Computed values

Within harmonic transition-state theory on r2SCAN+rVV10//rev-vdW-DF2, CH2C(CH)O* + O* -> CH2C(C)O* + OH* on Ru (0001) (remark: the same calculation in rev-vdW-DF2 missed its lab check on barriers) is found to have a log₁₀(k1/s⁻¹), forward step, per site with θ = 1 for each adsorbed reactant, T = 200 °C of -3.1, a log₁₀(k1/s⁻¹), forward step, per site with θ = 1 for each adsorbed reactant, T = 300 °C of -0.2, a log₁₀(k1/s⁻¹), forward step, per site with θ = 1 for each adsorbed reactant, T = 400 °C of 1.8 and a log₁₀(k_−1/s⁻¹), reverse step, per site with θ = 1 for each reacting adsorbate, T = 300 °C of 3.6.

the reaction Mo(EtCp)* → Mo* + (EtCp)* on Mo(110) was studied in harmonic transition-state theory on RPBE//rev-vdW-DF2, where its log10 of the forward rate constant in s⁻¹ at 200 °C equals 12.0, its log10 of the forward rate constant in s⁻¹ at 300 °C equals 12.2, its log10 of the forward rate constant in s⁻¹ at 400 °C equals 12.4 and its log₁₀(k_−1/s⁻¹), reverse step, per site with θ = 1 for each reacting adsorbate, T = 300 °C equals 9.2.